At the r2SCAN level, YSn4Ta3O13 (space group P1) shows a density of 6.94 g/cm³.